gas-phase reaction Ir(Me-amd)(chd) + H2 → IrH(chd) + HMe-amd, Me-amd: N,N'-dimethylacetamidinato, chd: 1,3-cyclohexadiene by PBE0-D3(BJ) (remark: not checked against measurements) -> reaction enthalpy at 298 K 135.5 kJ/mol, reaction entropy at 298 K and 1 bar 67 J/(mol K)
the reaction CHC(C)C* → CCC* + CH* on Ru(10-15) by optB88-vdW//rev-vdW-DF2 (remark: the same calculation in rev-vdW-DF2 missed its lab check) -> activation barrier from the adsorbed reactant 0.61 eV
SiI adsorbed on Si-terminated NiSi2(111) by RPBE//rev-vdW-DF2 (remark: the same calculation in rev-vdW-DF2 missed its lab check) -> formation energy (against SiH4(g), HI(g) and H2(g)) -0.55 eV
bare Mo(110) surface, surface Mo atom (bonded to 10 Mo, and to 2 Cl of the adsorbate; 0.1 Å above the adsorbate-free surface's top heavy atom) beside the adsorbed product of the step SiH2Cl* → SiH2* + Cl* (earlier: SiH2Cl2 dissociates at its bond to Cl), areal coverage of 0.89 per square nanometer by r²SCAN ΔSCF on r²SCAN+rVV10 geometries (remark: its lab check passed, but had no case like this; the product may have lower forms) -> core-level Mo 3d5/2 binding energy (from the Fermi level, calibrated to one measured line) 227.84 eV, core-level Mo 3d5/2 binding-energy shift (relative to the substrate's own line) -0.06 eV, initial-state part of the Mo 3d5/2 shift (relative to the substrate's own line) 0.17 eV, final-state (screening) part of the Mo 3d5/2 shift (relative to the substrate's own line) -0.23 eV
gaseous MoF2Cl2, name: dichlorodifluoromolybdenum by B2GP-PLYP-D3(BJ)//ωB97X-D3(BJ) (remark: the singlet is spin-contaminated, so the true gap is probably about twice this) -> electronic energy of the singlet relative to the triplet 0.38 eV
rutile TiO2, (101) film clamped to the lattice of WO2, space group P1, the ideal rutile cell's axes, single domain at 0 K and fixed strain by r²SCAN+rVV10 with PBEsol's Born charges and ε∞ (remark: this method missed its lab check; r2SCAN+rVV10 missed a lab check of how strain shifts anatase's soft mode; undoped rutile TiO2 comes out much too soft) -> polarization induced by 1 MV/cm (normal to the film, in the softer sense) 9.03 μC/cm², energy density stored at 1 MV/cm (normal to the film, in the softer sense) 4.53 J/cm³
gaseous BCl2(OMe)⁻, doublet, anion of: dichloro(methoxy)borane by ωB97X-D3(BJ) (remark: the ion is at best metastable) -> zero-point energy 1.289 eV, lowest harmonic wavenumber 85 cm-1, highest harmonic wavenumber 3083 cm-1
gas-phase ligand-exchange intermediate (reactants WF6 + BCl3, products WClF5 + BCl2F), spin multiplicity 1, containing both the breaking and the forming bonds by ωB97X-D3(BJ) -> B-F distance (bond that the reaction forms) 1.48 Å, B-F Mayer bond order (bond that the reaction forms) 0.74
OH-terminated amorphous Al2O3 (7.2 OH nm⁻²), reaction O-H* + Ru(tmm)(CO)3 → O-Ru(CO)3(tmm·H)* (Ru(tmm)(CO)3 = tricarbonyl(trimethylenemethane)ruthenium), A = 1.11 nm² per cell by r²SCAN+rVV10 (remark: this method missed its lab check on barriers; a lower path may exist; one patch of a glass that a learned potential made; the slab has a lower form) -> activation barrier (from the adsorbed state) 1.00 eV, transition-state energy (relative to the separated reactants) 0.22 eV
borosilicate glass with an atomic ratio B:Si = 4:15 (modeled as Si30B8O72), reaction Si-O + H2O → Si-OH + H-O of one molecule with one Si-O bond, at one 1.63 Å bond picked for a low transition state and for a low product, with the attacked Si bonded to 4 O, and the leaving O to 1 B and 1 Si at an angle of 137° to the bond by rev-vdW-DF2 on r²SCAN+rVV10 geometries (remark: not checked against measurements; the glass is a bond-switching model) -> energy of the molecule beside the bond before it reacts (relative to the free gas and the empty glass) -0.09 eV
monoclinic InGaZnO4 (space group #10), Se atom occupying an O lattice site (Se_O), Ga and Zn ordered in rows, charge +1, spin 1/2, on the O site with 2 Ga and 2 Zn at a mean 2.03 Å, about Cs symmetry, nucleus: In with 6 O at 2.12 to 2.27 Å, 3.44 Å from the atom with the most spin by DD-PBE0 on HSE06 geometries (remark: this charge is never the stable one) -> quadrupole coupling eQVzz/h of ¹¹⁵In 176 MHz, net spin on the atom (in its Voronoi cell) -0.001 electrons
short-circuited ZrB2(0001)/Pca2_1-HfO2(001)/ZrB2(0001) heterostructure with each electrode terminated by its B plane, 8 cation planes thick, AlB2-type ZrB2 strained to fit the film, abrupt single-domain model, polarization counted from cubic fluorite, at the interface that the polarization points away from by r²SCAN+rVV10 (remark: not checked against measurements) -> areal density of contacts from the film's O to the electrode's B 15.3 per nm², shortest length of contacts from the film's O to the electrode's B 1.49 Å, mean length of contacts from the film's O to the electrode's B 1.53 Å, areal density of contacts from the film's Hf to the electrode's B 24.2 per nm², shortest length of contacts from the film's Hf to the electrode's B 2.45 Å, mean length of contacts from the film's Hf to the electrode's B 2.79 Å
bare Mo(110) versus amorphous HfO2 with 6.7 OH per nm², initial uptake of MoO2Cl2 after the inhibitor (dimethylamino)trimethylsilane (100 Pa; a layer with a one-molecule gap in each cell wherever it stays), precursor at 10 Pa by transition-state theory on optB88-vdW//r²SCAN+rVV10 (no better than guessing on published processes) (remark: r2SCAN+rVV10 missed its lab check on sticking probabilities; first steps on ideal surfaces, not a film's selectivity; one patch of a glass that a learned potential made; this approach missed its lab check on selectivity; uptake on Mo(110) may be too high) -> log10 of the uptake rate on Mo(110) over that on HfO2 (250 °C) 0.0
clean Si0.5Ge0.5(001)-2×1, band of the Si-H stretch of SiH bonded to two Ge and Si (one mode per cell) at the reacting site after the step GeH4(g) → GeH3* + H* (at the two atoms of one dimer (bare Si and bare Si)), in-plane cell area of 2.5 nm² by PBEsol (remark: the product may have lower forms) -> harmonic wavenumber 2087 cm-1
amorphous gallium zinc oxide with an atomic Ga:Zn ratio of 1:1, O atom (bonded to 2 Ga and 1 Zn; 2.93 Å from the defect) at an O vacancy holding one H (charge -1; as H on metal; the missing O was bonded to 2 Ga and 1 Zn; nearest metals Ga at 1.9 Å, Zn at 1.9 Å, Ga at 2.4 Å, Zn at 3.2 Å and Ga at 3.3 Å) by LAK on r²SCAN geometries (remark: such values missed their lab check; a learned potential made the glass; metals trap two of the electrons, and in HSE06 such forms are almost never as stable as charge +1) -> quadrupole coupling C_Q of ¹⁷O 3.59 MHz
OH-terminated amorphous SiO2 (4.1 OH nm⁻²), reaction O-[C3H9Si]* + InCp → O-In* + [C3H9Si]C5H5 (InCp = (cyclopentadienyl)indium) at a full inhibitor layer of (dimethylamino)trimethylsilane (bound by SiMe3(NMe2) + H* → SiC3H9* + C2H7N; 2.8 per nm²), 1.45 nm² supercell, gas pressure 10 Pa by transition-state theory on optB88-vdW//r²SCAN+rVV10 (remark: not checked against measurements; one patch of a glass that a learned potential made; the slab has a lower form; with estimated vibrations) -> log10 of the rate constant of the reaction from the adsorbed state in s⁻¹ (250 °C) -9.5
In-Ga-Zn oxide (amorphous, 1:1:4 metal atomic ratio), Zn atom (bonded to 4 O; 2.65 Å from the defect) at interstitial H (charge -1; as a hydroxyl; nearest metals Ga at 2.5 Å, Zn at 2.7 Å, In at 2.8 Å, Ga at 3.4 Å and Zn at 3.6 Å) by LAK on r²SCAN geometries (remark: such values missed their lab check; a learned potential made the glass; metals trap two of the electrons, and in HSE06 such forms are almost never as stable as charge +1; includes a lasting rearrangement of the glass) -> quadrupole coupling C_Q of ⁶⁷Zn 31.8 MHz
wurtzite Al0.75Sc0.25N doped with O (6.25% of anion sites), charge-compensated by cation vacancies (2.08% of cation sites), fully relaxed, single Al35Sc12N45O3 SQS by r²SCAN+rVV10 -> volume per cation site 22.46 Å³, c/a ratio 1.552, mean internal parameter u 0.3931
the aqueous equilibrium [MoO3(C2H3O2)]⁻ + H2O ⇌ [MoO3(C2H3O2)(OH)]²⁻ + H⁺, ligand, in any protonation state: acetate by r²SCAN-D4/SMD//B3LYP-D4 with no outer waters and a literature proton hydration energy (remark: the same calculation in ωB97M-V/SMD missed its lab check; the method's mean absolute error on like measurements is 4.0 log units) -> pKa at 25 °C 10.4
Co2(CO)8/Si3H8 thermal ALD of CoSi2 (Co2(CO)8 dosed first) on Si-terminated CoSi2(111), doses: 10 Pa for 2 s then 100 Pa for 10 s, with 5 s purges by a mean-field microkinetic model on RPBE//rev-vdW-DF2 (worse than guessing on published processes) (remark: this model missed its lab check; growth from the precursor alone may be false; the model has no sink for the precursor's carbon, so any that stays limits growth; unlimited, CVD-like growth from an endless supply of gas, off the film's composition) -> net Co growth per cycle (400 °C) 7.8 atoms/nm², net Si growth per cycle (400 °C) 1.4 atoms/nm²
CO2(a) → CO(a) + O(a) on the Pt(111) facet by r²SCAN+rVV10//rev-vdW-DF2 (remark: the same calculation in rev-vdW-DF2 missed its lab check) -> activation barrier from the adsorbed reactant 0.97 eV, energy of the transition state relative to the gas-phase reactant 0.71 eV
hydrolytic Si–N scission mediated by aqueous HF in a Si(OH)3-N(SiH3)2 cluster representing silicon nitride, plus 3 explicit H2O, etchant conc. 1 M, proceeding associatively by LC-ωPBE-D3(BJ)/SMD//B3LYP-D4 (remark: this method missed its lab check; ωB97M-V's Si-N barriers are far below those from measured etch rates) -> Gibbs energy barrier at 25 °C (largest rise from the reactants or any minimum reached first) 84.6 kJ/mol, log10 of the Eyring rate per bond in s⁻¹ (25 °C, 1 mol/L of etchant) -2.0
dissociative electron ionisation of isolated Co(OAc) (products: Co⁺, OAc, 2 e⁻) by PBE0-D3(BJ)//ωB97X-D3(BJ) (remark: not checked against measurements) -> thermochemical threshold energy at 0 K 11.23 eV
three-reactant thermal ALD of rhodium on the Rh(111) facet, with a Rh(CH2CHCH2)(CO)2 dose, then a HI dose, then a H2 dose, doses: 10 Pa for 2 s then 100 Pa for 10 s then 100 Pa for 10 s, with 5 s purges by a mean-field microkinetic model on optB88-vdW//rev-vdW-DF2 (worse than guessing on published processes) (remark: this model missed its lab check; the model has no sink for the precursor's carbon, so any that stays limits growth; no sign that the precursor is stable; the window has gaps) -> highest temperature of the ALD window (scanned from 50 to 400 °C) 225 °C
zinc-blende AlSb, Si atom occupying a Sb lattice site (Si_Sb), charge state -1 by r²SCAN -> on-site force constant of Si (in any direction) 10.5 eV/Å²
Lu-substituted TiO2 in the brookite phase (2 Lu replacing Ti, 1 O vacancy, 16-f.u. cell), most stable configuration found, fully relaxed cell by LDA (remark: the same calculation in r2SCAN+rVV10 missed its lab check; the rutile cell can't hold a distortion that may lower it; these methods wrongly put other TiO2 phases below rutile; the brookite cell's phonons weren't tested) -> energy relative to the rutile phase -30.0 meV per formula unit
adsorbate-free TiN(100), ordered monolayer of the phosphonic acid C8H19O3P (R-PO(OH)2 → RPO3H* + ½ H2, R = octyl), molecules packed at 3.74 per nm², 1 to a cell by r²SCAN+rVV10 on rev-vdW-DF2 geometries (remark: this kind of calculation missed its lab check; such changes were mostly too negative) -> change in work function on coating 0.53 eV
gaseous SiCl2(NiPr2), name: dichloro(diisopropylamido)silicon by ωB97M-V//ωB97X-D3(BJ) (remark: not checked against measurements) -> vertical ionization energy 7.45 eV, adiabatic ionization energy 6.29 eV, vertical electron affinity 1.18 eV, adiabatic electron affinity 2.43 eV, anion vertical detachment energy 3.24 eV
the gas-phase reaction Ru(acac)2(CO)2 → Ru(acac)(CO)2 + acac, acac: acetylacetonato by a collision-limit estimate on ωB97M-V//PBE0-D3(BJ) (remark: not checked against measurements) -> log10 of an upper bound on the high-pressure rate constant in s⁻¹ (200 °C) -12.4, log10 of an upper bound on the high-pressure rate constant in s⁻¹ (300 °C) -6.4, log10 of an upper bound on the high-pressure rate constant in s⁻¹ (400 °C) -2.2
wurtzite-type BeO with zinc substituted on 8.33% of the cation sites, fully relaxed, single Be44Zn4O48 SQS by LDA (remark: not checked against measurements) -> longitudinal sound speed along c at open circuit 11.47 km/s
SnClI2 + Cl⁻ channel of DEA to gaseous SnCl2I2 by ωB97M-V//ωB97X-D3(BJ) (remark: not checked against measurements) -> thermochemical threshold energy at 0 K -0.13 eV
Pca2₁ HfO2 with 3.12% Mg on cation sites, compensated by vacancies on 1.56% of O sites, (111) epitaxial film, biaxial strain of -3%, alloy modelled by one Hf31MgO63 SQS, spatially uniform switching via a tetragonal structure by r²SCAN+rVV10 -> volume per cation site (at the transition state) 32.71 Å³, calculated band gap (at the transition state) 4.38 eV